Calculated properties

Q: What does PBEsol (partly with r2SCAN force constants) + T-matrix and Boltzmann transport give for Ga_C in 4H-silicon carbide (space group P6_3mc, No. 186) (4H polytype, hexagonal (h) C site, charge -1, no free-carrier scattering, 1e20 defects/cm³, averaged over directions) (remark: the same calculation in r2SCAN missed its lab check on dopants that give free carriers; the defect's scattering is probably a little low)?
A: The lattice thermal conductivity at 300 K (free paths limited by boundaries to 20 nm) is 23.2 W/(m K), the lattice thermal conductivity at 300 K (free paths limited by boundaries to 100 nm) is 47.0 W/(m K) and the lattice thermal conductivity at 300 K (free paths limited by boundaries to 1000 nm) is 78.6 W/(m K).